First-principles data

PET-OMat-S (machine-learned potential) gives Hg2Cd4TeSSe4 (space group Cm) a volume of 30.6 Å³/atom.